PBEsol (partly with r2SCAN force constants) + T-matrix and Boltzmann transport gives a palladium atom occupying a gallium lattice site in monoclinic gallium oxide (octahedral Ga site, +1 charge state, free-carrier scattering neglected, defect concentration 1×10²⁰ cm⁻³) (remark: the same calculation in r2SCAN missed its lab check on dopants that give free carriers) a mode-averaged phonon scattering rate at 1.5 THz due solely to defect-induced mass disorder of 0.16 ns⁻¹, a mode-averaged phonon scattering rate at 2 THz due solely to defect-induced mass disorder of 0.72 ns⁻¹, a mode-averaged phonon scattering rate at 3 THz due solely to defect-induced mass disorder of 6.6 ns⁻¹, a mode-averaged phonon scattering rate at 4 THz due solely to defect-induced mass disorder of 16 ns⁻¹ and a mode-averaged phonon scattering rate at 6 THz due solely to defect-induced mass disorder of 7.9 ns⁻¹. PBEsol (partly with r2SCAN force constants) + T-matrix and Boltzmann transport gives a palladium atom occupying a carbon lattice site in 4H-silicon carbide (4H polytype, C(h) site, q = 0, defect concentration 1×10²⁰ cm⁻³) (remark: the same calculation in r2SCAN missed its lab check; from a small supercell, whose images affect the defect strongly) a mode-averaged phonon scattering rate at 2 THz due solely to defect-induced mass disorder of 1.2 ns⁻¹, a mode-averaged phonon scattering rate at 3 THz due solely to defect-induced mass disorder of 9.4 ns⁻¹, a mode-averaged phonon scattering rate at 4 THz due solely to defect-induced mass disorder of 66 ns⁻¹, a mode-averaged phonon scattering rate at 6 THz due solely to defect-induced mass disorder of 260 ns⁻¹, a mode-averaged phonon scattering rate at 8 THz due solely to defect-induced mass disorder of 74 ns⁻¹ and a mode-averaged phonon scattering rate at 12 THz due solely to defect-induced mass disorder of 80 ns⁻¹. r2SCAN + T-matrix and Boltzmann transport predicts that a chromium atom occupying a hafnium lattice site in monoclinic hafnium oxide (P2₁/c, #14) (q = -1, S = 3/2, without phonon–carrier scattering, n_def = 1×10²⁰ cm⁻³) (remark: this method missed its lab check on dopants that give free carriers; leaves out scattering by the defect's spin or reorientation; the host's anharmonic force constants fit less well than usual) has a mode-averaged phonon scattering rate at 1.5 THz due solely to defect-induced mass disorder of 0.53 ns⁻¹, a mode-averaged phonon scattering rate at 2 THz due solely to defect-induced mass disorder of 1.7 ns⁻¹, a mode-averaged phonon scattering rate at 3 THz due solely to defect-induced mass disorder of 10 ns⁻¹, a mode-averaged phonon scattering rate at 4 THz due solely to defect-induced mass disorder of 34 ns⁻¹, a mode-averaged phonon scattering rate at 6 THz due solely to defect-induced mass disorder of 48 ns⁻¹ and a mode-averaged phonon scattering rate at 8 THz due solely to defect-induced mass disorder of 29 ns⁻¹. HSE06 (partly with r2SCAN force constants) + T-matrix and Boltzmann transport predicts that a phosphorus atom occupying a selenium lattice site in zinc-blende ZnSe (defects of charge -1 at 1 × 10²⁰ cm⁻³, no scattering by free electrons or holes) (remark: the same calculation in r2SCAN missed its lab check on dopants that give free carriers) has a mode-averaged phonon scattering rate at 0.5 THz due solely to defect-induced mass disorder of 0.0096 ns⁻¹, a mode-averaged phonon scattering rate at 1 THz due solely to defect-induced mass disorder of 0.17 ns⁻¹, a mode-averaged phonon scattering rate at 1.5 THz due solely to defect-induced mass disorder of 1.1 ns⁻¹, a mode-averaged phonon scattering rate at 2 THz due solely to defect-induced mass disorder of 5.1 ns⁻¹ and a mode-averaged phonon scattering rate at 3 THz due solely to defect-induced mass disorder of 13 ns⁻¹.